Simulation summary

At the DFT (r2SCAN) level, the complex formed by S incorporated on the P sublattice and Cd incorporated on the In sublattice (S(P)–Cd(In)) in zinc-blende indium(III) phosphide (F-43m) (charge 0) shows a Bader charge of P (mean over 3 atoms 3.2 Å from the defect's centre) of -0.81 e, a Bader charge of In (mean over 3 atoms 3.3 Å from the defect's centre) of 0.89 e, a Bader charge of P (mean over 2 atoms 4.4 Å from the defect's centre) of -0.82 e, a Bader charge of In (mean over 3 atoms 5.2 Å from the defect's centre) of 0.82 e and a Bader charge of P (mean over 3 atoms 5.3 Å from the defect's centre) of -0.82 e.